Calculated properties

Formula & Symmetry & Method & Average of the 4 shortest interatomic distances from the Cd site [Å] \\
\hline
Cd$_2$I$_6$LiNa & No. 8 & DFT (r2SCAN) & 2.820 \\
CdCu$_2$S$_4$Si & No. 7 & hybrid DFT (HSE06) & 2.531 \\
ordered Cd$_{0.25}$Zn$_{0.75}$Se & No. 6 & DFT (r2SCAN) & 2.619 \\
BiCa$_2$Cd$_2$P$_2$SbSr$_2$ & No. 8 & hybrid DFT (HSE06) & 2.817 \\
Cd4SSeTe2 & Cm & hybrid DFT (HSE06) & 2.728 \\
CdZn4Se4Te & Cm & DFT (r2SCAN) & 2.645 \\